DFT results

formula	space group	method	direct absorption edge (α = 1 μm⁻¹) [eV]	calculated offset of the absorption onset above the band gap [eV]	direct absorption edge (α = 10 μm⁻¹) [eV]	direct absorption coefficient at 589 nm [per μm]	maximum theoretical PV efficiency for a 0.5-micrometer-thick absorber (direct absorption only) [%]
LaGa2AlS6	C2/c	r2SCAN shifted to the HSE06 gap	3.36	0.13	3.84	0.00	1.7